Calculated properties

Within r²SCAN, trigonal HfW3O8 [P3m1] is found to have a G of 119 GPa and a tensile modulus of 301 GPa.
Within r2SCAN+rVV10, the (01-13) surface of Na2Ca2N [P-3m1] is found to have a work function of 2.72 eV.
Within r²SCAN, a tetragonal CuBe2BS4(1 0 3) slab [I-42m] is found to have a surface energy σ of 0.80 J m-2.
tetragonal LiCuBe6Al [I4_1md] was studied in linear response in r2SCAN, where its electron-phonon mass enhancement parameter λ at the r2SCAN level equals 0.39.